Simulation summary

Calculations on an O atom (bonded to 3 Zn; 3.44 Å from the defect) at interstitial H (charge -1; as a hydroxyl; nearest metals Zn at 2.4 Å, Ga at 2.6 Å, Zn at 2.6 Å, Ga at 2.6 Å and Zn at 3.0 Å) in amorphous gallium-zinc oxide (1:2 Ga:Zn) with r2SCAN meta-GGA (remark: not checked against measurements; a learned potential made the glass; metals trap two of the electrons, and in HSE06 such forms are almost never as stable as charge +1; without the cell's charged background, about 0.2 eV higher per unit of positive charge; with the core hole its sign may differ) yield an O 1s binding energy shift in the initial-state approximation, relative to the O mean in the pristine film of -0.65 eV and an initial-state O 1s core-level shift (CLS) from the same atom's binding energy in the pristine structure of -0.39 eV.

Calculations on an O atom (bonded to 2 In and 1 Ga; to 3 In without the defect; 3.13 Å from the defect) at an O vacancy holding two H (charge 0; as two H on metals; the missing O was bonded to 2 In and 1 Ga; nearest metals Ga at 1.9 Å, In at 2.0 Å, In at 2.1 Å, In at 3.4 Å and In at 3.8 Å) in amorphous indium-gallium oxide (2:1 In:Ga) with r2SCAN meta-GGA (remark: such values missed their lab check; a learned potential made the glass; the structure isn't a minimum in HSE06; includes a lasting rearrangement of the glass) yield a ¹⁷O C_Q of 4.04 MHz and a quadrupolar asymmetry parameter η_Q of 0.44.

With RPBE//rev-vdW-DF2, we obtain for H2* splitting into 2 H* on Ru(0001) precovered with 1.9 Me-amd per nm² (1.59 nm² cell, Me-amd: N,N'-dimethylacetamidinate) (remark: the clean surface's cell may differ in width; the top lies below the separated reactants or products) a transition-state energy relative to that on the clean surface, both referenced to the gas phase of -0.03 eV.

With r²SCAN+rVV10//rev-vdW-DF2, we obtain for the reaction C6H6* → cyclo[CCHCHCHCHCH]* + H* on Si/Ti-terminated C54-TiSi2(131) (axes a < b < c) (remark: the same calculation in rev-vdW-DF2 missed its lab check) a reaction barrier measured from the adsorbed reactant of 1.45 eV and a transition-state energy referenced to the vapor-phase reactant of -0.02 eV.

With r²SCAN with half a core hole, we obtain for an O atom (neighbours Ga at 1.86 Å (which has 4 O), Ga at 1.90 Å (4 O), Ga at 2.09 Å (5 O)) in amorphous In-Ga-Zn oxide (In:Ga:Zn = 2:3:1) (defect-free, quenched sample 7, 1 eV broadening, energy scale calibrated to ZnO's measured peak) (remark: not checked against measurements; a learned potential made the glass) an oxygen K-edge photoabsorption cross section at peak 1 of 3 of 1.36 Mb, a X-ray absorption cross-section σ at the 2nd of 3 O K-edge peaks of 1.12 Mb and an O K-edge XANES intensity at the top of peak 3 of 3 (as a cross section) of 0.75 Mb.

Calculations on a normal Si-Si bond close to the SiO2/Si0.5Ge0.5(001) interface, with the Si0.5Ge0.5 relaxed (0.7 Å into the Si0.5Ge0.5 from interface 2, total charge 0, reaction: Si-Si + H2 → Si-H + H-Si) with HISS (remark: one path at one site in one model; not checked against measurements) yield an initial-state energy on the reaction path, measured from the bare neutral site and isolated H2 of 0.26 eV, an energy at the top of the minimum-energy path relative to the unreacted neutral site and isolated H2 of 2.53 eV and an energy of the final state with respect to the neutral site plus free H2 of 1.19 eV.

With TASK, we obtain for interstitial O near the a-SiO2/a-InGaZnO4 interface (4.7 Å into amorphous InGaZnO4 from interface 1, bonded to 1 Ga + 1 In + 1 O at charge +2 and to 2 Ga + 2 In at charge -2) (remark: one site in one model; a metastable level in HSE06; includes a wider rearrangement of the stack; the defect moves or rebonds away from this site; not converged with the cell's size; the same calculation in HSE06 missed its lab check) a thermodynamic charge-state transition energy (0/-1) measured from the valence band top of amorphous InGaZnO4 of 1.38 eV.

Calculations on [Cr(C2H8NO)(OH)(H2O)4]³⁺ ⇌ [Cr(C2H6NO)(H2O)4]²⁺ + H2O + H⁺ (aq) (ligand, in any protonation state: ethanolamine) with r²SCAN-D4/SMD//B3LYP-D4 with 12 explicit outer waters (remark: the same calculation in ωB97M-V/SMD missed its lab check; the method's mean absolute error on like measurements is 2.6 log units) yield an ionisation constant pKa at 25 °C of -1.4.

With transition-state theory on HSE06-D3(BJ)//r²SCAN+rVV10, we obtain for the ligand transfer F* + AlCl(CH3)2 → CH3* + AlFCl(CH3), which hands CH3 to a top Si atom (originally bonded to 3 N and 1 F) on Si3N4(0001) (beta phase) with surface concentrations of 6.0 × 10¹⁴ F/cm² and 6.0 × 10¹⁴ NH/cm² (lateral cell area of 1.50 nm²) (remark: r2SCAN+rVV10 missed its lab check on barriers; a higher saddle may lie on the way) a log10 of the rate of passing over the activation barrier in s⁻¹ per available site, gas reactant at 1 Torr, 150 °C of -12.5, a log10 of the rate of passing over the activation barrier in s⁻¹ per available site, gas reactant at 1 Torr, 250 °C of -10.3, a log10 of the rate of passing over the activation barrier in s⁻¹ per available site, gas reactant at 1 Torr, 350 °C of -8.9, a log10 of the unimolecular rate constant in s⁻¹ at 150 °C, adsorbed state to transition state of -10.8, a log10 of the unimolecular rate constant in s⁻¹ at 250 °C, adsorbed state to transition state of -6.6 and a log10 of the unimolecular rate constant in s⁻¹ at 350 °C, adsorbed state to transition state of -3.7.

With r2SCAN meta-GGA, we obtain for an O atom (bonded to 3 Ga at 1.84 to 2.00 Å) in amorphous mixed oxide of indium, gallium and zinc in the atomic proportions 3:2:1 (non-defective cell, melt-quench realization 3) (remark: such values missed their lab check; a learned potential made the glass) a ¹⁷O C_Q of 5.52 MHz and a quadrupolar asymmetry parameter η_Q of 0.34.

Calculations on the band of the antisymmetric N-C stretch of CH3 bonded to N (the highest in wavenumber of 3 such; one mode per cell) at the reacting site after the step HfCp(NMe2)3 → Hf(C5H5)(NMe2)2* + NMe2* on clean silicon (100) surface with p(2×2) dimer buckling (lateral cell size 1.2 nm²) with r²SCAN+rVV10 (remark: not checked against measurements; the product may have lower forms) yield an I_IR per cell (E ⊥ surface) of 2.8 km/mol.

With r²SCAN ΔSCF on r²SCAN+rVV10 geometries, we obtain for a W atom (in C10H24N3W; bonded to 3 N, and to 3 N and Al of the surface) of reacted W(NtBu)2(NMe2)2 (split into C10H24N3W (on Al and N) and C2H6N (on Al)) on AlN(10-10) (clean surface) (adsorbate coverage of 0.59 per nm²) (remark: not checked against measurements; other products may be lower; less sure for a transition metal in a compound) an initial-state part of the W 4f7/2 shift (relative to W bonded to 4 N in gaseous W(NtBu)2(NMe2)2) of 2.10 eV.

With ωB97M-V//ωB97X-D3(BJ), we obtain for the reaction WOCl4(g) + Si2Cl6(g) → WO(SiCl3)Cl3(g) + SiCl4(g) a ratio of the Eckart tunneling-corrected to the uncorrected rate constant for the highest TS at 100 °C of 1, a ratio of the Eckart tunneling-corrected to the uncorrected rate constant for the highest TS at 200 °C of 1, a ratio of the Eckart tunneling-corrected to the uncorrected rate constant for the highest TS at 300 °C of 1 and a ratio of the Eckart tunneling-corrected to the uncorrected rate constant for the highest TS at 400 °C of 1.

With DFT (PBEsol), we obtain for a single Al adatom on α-cristobalite SiO2(101) with 2.4 OSiMe3 and 2.4 OH per nm² (adsorbed without reacting with the surface) (remark: the same calculation in r2SCAN+rVV10 missed its lab check; may include a change of the surface itself; an atom lies within the surface) an energy required to remove the adatom from the surface to vacuum as a free atom of 0.76 eV.

Calculations on SiICH3* dissociation into CH3* + SiI* on the silicon-terminated (210) surface of HfSi (b < c < a setting) with rev-vdW-DF2 (remark: not checked against measurements) yield a ΔE_r (each adsorbed species calculated separately) of 0.70 eV.

Calculations on HfS2 (P-3m1) with P on 5.56% of the S sites (1.7×10²¹ cm⁻³) (bulk layered crystal, periodic array of neutral dopants, at the undoped r2SCAN+rVV10 lattice, no spin-orbit coupling) with TASK on r²SCAN+rVV10 geometries (remark: not checked against measurements) yield a CBM weight on P of 1.6 % and a CBM exchange splitting ΔE_ex (minority − majority) of 0.016 eV.

With HSE06 hybrid DFT, we obtain for a Ga dangling bond (backed by three N) with added OH near the interface of HfO2 on GaN(0001) (in the GaN, 0.7 Å away from interface 1 with HfO2, gallium face (0001)) (remark: one site in one model; shallow levels aren't counted; a lower structure may be missing; the passivant also bonds to other atoms; its depth differs with its charge) a stable charge state for E_F from E_V to E_C in GaN of 0.00 e.

Calculations on the etch reaction MgF2(s) + 2 H(Me2amd)(g) → Mg(Me2amd)2(g) + 2 HF(g) (Me2amd = N,N'-dimethylacetamidinate) of bulk MgF2 [P42/mnm] with rev-vdW-DF2//r²SCAN+rVV10 (remark: only r2SCAN+rVV10 has a lab check's verdict) yield an overall reaction energy, normalized per atom removed of 4.10 eV.

With BEEF-vdW on rescaled rev-vdW-DF2 geometries, we obtain for H out-diffusion at the stepped Ir(211) surface (H coverage 15.1 nm⁻² (11 per cell), least strongly bound atom, lowest-energy site at depth 2.15–4.3 Å → lowest-energy subsurface site at depth ≤ 2.15 Å, others stay on the surface) (remark: not checked against measurements; not the effective barrier, as the route passes a lower minimum that would trap the atom) an energy of the saddle point relative to the starting site, without zero-point energy of 0.20 eV.

With HSE06 on r²SCAN geometries, we obtain for an O atom (bonded to 1 In and 2 Ga at 1.84 to 2.16 Å) in melt-quenched amorphous InGaZnO4 (quench rate 3 K/ps) (non-defective cell, melt-quench realization 6) (remark: such values missed their lab check; a learned potential made the glass) a ¹⁷O C_Q of 6.06 MHz.

With HSE06 hybrid DFT, we obtain for Ag incorporated on the Hf sublattice in ordered Hf0.5Zr0.5O2 [No. 7] (polar orthorhombic phase, Hf and Zr in alternate (001) planes, charge 0, spin 1/2, about C1 symmetry, nucleus: O with 1 Ag at 2.06 Å, 2 Zr at 2.15 to 2.31 Å and 1 Hf at 2.19 Å, 2.64 Å from the atom with the most spin) a p-projected spin magnetization within the atom's PAW sphere of 0.014 electrons.

With r²SCAN+rVV10 on rescaled r²SCAN geometries, we obtain for He hopping between interstitial positions in Ti5Si3 (pentatitanium trisilicide) [No. 193] (remark: not checked against measurements) a classical energy barrier to three-dimensional migration (no ZPE) of 2.48 eV and a ZPE-corrected 3D migration barrier (ZPE from r2SCAN) of 2.50 eV.

Calculations on an O atom (bonded to 1 In, 1 Ga and 1 Zn; 3.12 Å from the defect) at interstitial H (charge -1; as H on metal; nearest metals Zn at 1.7 Å, Ga at 1.9 Å, Zn at 2.4 Å, Ga at 2.5 Å and In at 3.4 Å) in amorphous mixed oxide of indium, gallium and zinc in the atomic proportions 1:2:1 with HSE06 on r²SCAN geometries (remark: such values missed their lab check; a learned potential made the glass; usually not the lowest form at this charge) yield a ¹⁷O C_Q of -3.88 MHz.

Calculations on the removal of one surface atom as Ge(g) on originally adsorbate-free Ge(100) with buckled dimer rows in p(2×2) order, with 12.5 S nm⁻² added by adsorption (lateral cell area of 1.28 nm²) with HSE06//r²SCAN+rVV10 (remark: not checked against measurements; a rebuilt layer, which a real surface needn't reach; an upper bound) yield a ΔE_rem (minimum over sites found, any ligands supplied by the surface) of 4.75 eV.

Calculations on the product complex of the gas-phase ligand exchange Ga(CH3)F2 + Al(CH3)3 → Ga(CH3)2F + Al(CH3)2F (singlet) with PBE0-D3(BJ)//ωB97X-D3(BJ) (remark: not checked against measurements) yield a ΔH_298 with respect to the isolated reactants of -272.4 kJ mol⁻¹.

With r2SCAN meta-GGA, we obtain for La migration by the vacancy mechanism in RuSi [Pm-3m] (on Ru's site, paired with a vacancy of Ru) (remark: not checked against measurements) a binding energy of the solute–vacancy pair (positive values mean binding) of 1.20 eV.

With r2SCAN meta-GGA, we obtain for an O atom (bonded to 2 Ga; 2.53 Å from the defect) at an O vacancy (charge 0; the missing O was bonded to 2 Ga and 1 Zn; nearest metals Ga at 1.2 Å, Ga at 1.5 Å, Zn at 2.7 Å, Ga at 3.5 Å and Zn at 3.6 Å) in amorphous Ga-Zn oxide (Ga:Zn = 2:1) (remark: not checked against measurements; a learned potential made the glass; includes a lasting rearrangement of the glass; with the core hole its sign may differ) an O 1s binding energy shift in the initial-state approximation, relative to the O mean in the pristine film of -0.99 eV and an initial-state O 1s core-level shift (CLS) from the same atom's binding energy in the pristine structure of -0.33 eV.

With r²SCAN+rVV10 on rev-vdW-DF2 geometries, we obtain for an ordered monolayer of the amine C10H6F17N (R-NH2 → RNH2*, R = 1H,1H,2H,2H-perfluorodecyl) on bare MgO(100) (3.25 molecules per nm², 2 per cell) (remark: not checked against measurements) a ΔE_rxn per molecule (vs uncoated surface + gas, negative if favourable) of -1.51 eV.

With TASK, we obtain for the oxygen vacancy with an added nitrogen atom near the interface of orthorhombic HfO2(100) deposited on amorphous SiO2 (located 0.7 Å inside the orthorhombic HfO2 layer from interface 1) (remark: one site in one model; shallow levels aren't counted; the defect moves or rebonds away from this site; includes a wider rearrangement of the stack; a more oxidized form may be more stable; its depth differs with its charge) a stable charge state with the Fermi level at the VBM of orthorhombic HfO2 of 5 e and a lowest-formation-energy charge state at the CBM of orthorhombic HfO2 of -1 e.

Calculations on the gas-phase dissociative ionization e⁻ + S(NHMe)(NEtMe) → S(NHMe) + NEtMe⁺ (rearranged) + 2 e⁻ with r²SCAN-D4//ωB97X-D3(BJ) (remark: not checked against measurements) yield a thermochemical reaction threshold ΔE(0 K) of 7.19 eV.

Calculations on P on C's site next to a vacancy of C in 4H-SiC [P63mc] (on the hexagonal site of C and the quasi-cubic site of C, net spin 0 μB at charge +1 and 1 μB at charge 0) with HISS + one-dimensional multiphonon theory with HSE06 coupling (remark: one charge is never the lowest (negative U); from an extrapolated curve; other routes probably dominate; such values missed their lab check badly, and real capture can be far faster) yield a direct NMP electron capture cross section, 300 K, charge state +1 of 3.4e-16 cm².

Calculations on In incorporated on the Cd sublattice complexed with P incorporated on the Te sublattice in zinc-blende cadmium telluride (charge 0, C3v symmetry, atom: the defect's P, with 1 In and 3 Cd as neighbours) with r2SCAN meta-GGA yield a single-atom spring constant k_max along the stiffest direction with all other atoms clamped of 9.69 eV/Å², a second-largest eigenvalue of the single-atom Hessian (all other atoms frozen) of 8.53 eV/Å² and a smallest eigenvalue of the on-site force-constant matrix with all other atoms held fixed of 8.52 eV/Å².